When a neutral Sn_Si center (next to 4 Sn) in Sn2SiGe3 in P3m1 (36-atom cell, from the pure elements) is calculated with GGA-PBEsol (remark: doubtful), the defect formation enthalpy ΔHf is 0.02 eV.
When a neutral O interstitial in CdMgW2O8 in P2 (24-atom cell) is calculated with r²SCAN+rVV10, the calculated largest Eg near the Fermi energy is 2.697 eV and the calculated E_gap (HOMO-LUMO) is 2.697 eV.
We ran PET-OMAD-S (machine-learned potential) on SiWO4 in Cmmm and found that its cell volume per atom is 9.4 Å^3/atom.
We ran GGA-PBE on Mo2WSn6 in C222 (remark: doubtful: it includes the strain energy of another functional's geometry) and found that its formation energy is 0.32 eV per atom.